subsurface interstitial F under the Mo(111) surface, the most weakly bound atom of an adsorbed layer of 5.8 F atoms/nm² (3 per cell), with the others left on the surface, most stable site up to 2.15 Å deep
functional: rev-vdW-DF2
remark: this method missed its lab check on pure metals; reference state: metastable, as a structure with another adatom moved lies lower
energy with respect to surface-adsorbed F: 5.32 eV